HISS predicts that near-interface O interstitial in GeO2/Ge(001) (3.8 Å into the Ge from interface 1, bonded to 2 Ge at charge 0) (remark: one site in one model; shallow levels aren't counted) has a stable charge across the gap of Ge of 0.00 e. optB88-vdW//rev-vdW-DF2 gives the dissociation of adsorbed H2O into adsorbed OH and H on CH2CHCH2-precovered Mo(321) (2.7 CH2CHCH2 per nm²) (in-plane cell area 1.11 nm²) (remark: not checked against measurements; the layer rearranges into a higher form than its reference, and a lower one may exist) a reaction energy (each species adsorbed separately) of -1.70 eV. r2SCAN on PBEsol geometries gives V on Ru's site at the basal ⟨a⟩ edge dislocation in Ru (space group P63/mmc, no. 194) (dislocation with 1/3⟨11-20⟩ Burgers vector on the (0001) slip plane, line parallel to ⟨1-100⟩, supercell length 9.3 Å per defect along the line) (remark: this method missed its lab check in other metals) a binding energy to the dislocation (positive if they attract) of 0.42 eV. HSE06 on r2SCAN geometries predicts that an O atom (bonded to 1 In and 3 Zn at 1.94 to 2.24 Å) in a-InZnO (In:Zn = 2:1) (quenched, defect-free, sample ID 4) (remark: such values missed their lab check; a learned potential made the glass; the sign means little, as η is near 1) has a quadrupole coupling C_Q of ¹⁷O of -2.53 MHz. rev-vdW-DF2 gives an ordered monolayer of the carboxylic acid C7H6O2 (R-COOH → RCOO* + H*, R = phenyl, H* on a surface anion) on bare GaN(10-10) (2.43 molecules per nm², 2 per cell) (remark: not checked against measurements) a reaction energy per molecule (from the uncoated surface and the gas, negative if favourable) of -3.66 eV and a reaction energy per area (from the uncoated surface and the gas, negative if favourable) of -8.9 eV/nm². RPBE on r2SCAN geometries predicts that a Zr atom occupying a Si lattice site in niobium silicide NbSi2 (space group P6222, no. 180) (Δμ_i ≤ 0 and vacancy E_f ≥ 0 as the only bounds on the rich limits, no limits from other compounds) (remark: not checked against measurements) has a solution energy (Nb-rich, Zr from bulk Zr) of 1.03 eV and a solution energy (Si-rich, Zr from bulk Zr) of 1.81 eV. r2SCAN+rVV10 + harmonic transition-state theory on rescaled r2SCAN geometries and vibrations predicts that Ar_i diffusion in AuAl2 intermetallic (space group Fm-3m, no. 225) (kick-out of Al by Ar en route, 1 bar Ar, infinite dilution, compound formation suppressed) (remark: not checked against measurements; one saddle of the network is mostly a move of host atoms, with an assumed prefactor) has a log10 of the permeability in atoms/(m s) (100 °C) of -74.9, a log10 of the permeability in atoms/(m s) (400 °C) of -34.0 and a log10 of the permeability in atoms/(m s) (800 °C) of -15.0. HSE06 at r2SCAN's lattice gives Al on La's site next to Ge on La's site in hexagonal La2O3 (space group P-3m1) (charge -1, C1 but nearly Cs symmetry, local vibrational mode: the 3rd highest of 4, mainly a stretch of O-Al) (remark: its lab check passed, but had no case like this) a harmonic wavenumber of 655 cm-1. r2SCAN+rVV10 on rev-vdW-DF2 geometries gives an ordered monolayer of the amine C10H6F17N (R-NH2 → RNH2*, R = 1H,1H,2H,2H-perfluorodecyl) on bare θ-TaN(0001), ending in Ta (remark: this kind of calculation missed its lab check) a packing density with the lowest energy per molecule (out of 2.69, 3.36 and 3.84) of 3.36 molecules/nm². r2SCAN on HSE06 geometries predicts that the H-Nb pair (H_i–Nb_Zr) in m-ZrO2 (charge -1, spin 1/2, about C1 symmetry, nucleus: O with 2 Zr at 2.02 to 2.10 Å, 1 Nb at 2.10 Å and 1 H at 2.13 Å, 2.1 Å from the atom with the most spin) has a quadrupole coupling eQVzz/h of ¹⁷O of -1.88 MHz and a net spin on the atom (in its Voronoi cell) of 0.032 electrons. HSE06 on r2SCAN+rVV10 geometries predicts that barium-doped tetragonal Hf0.25Zr0.75O2 (space group P42/nmc) with Ba on 3.12% of its cation sites and compensating vacancies on 1.56% of its O sites (σ = 0, single SQS configuration, Zr24Hf7BaO63) (remark: not checked against measurements) has a highest filled level relative to the polar Pca21 phase's (aligned at the anions) of -0.04 eV and a lowest empty level relative to the polar Pca21 phase's (aligned at the anions) of 0.24 eV. r2SCAN on r2SCAN+rVV10 geometries predicts that a C atom (bonded to 2 H, C and Ga; C-C 1.53 Å, C-Ga 2.06 Å) of intact adsorbed GaEt3 on bare GaAs(110) surface (coverage = 0.74/nm2) (remark: at best metastable, as a reacted form is lower) has a Bader charge of C (ground state) of -0.36 e, a Bader charge of C (with the core hole, counting its charge) of -1.23 e and an adsorbate's gain of Bader electrons with the core hole (which overstates the charge transfer) of 0.27.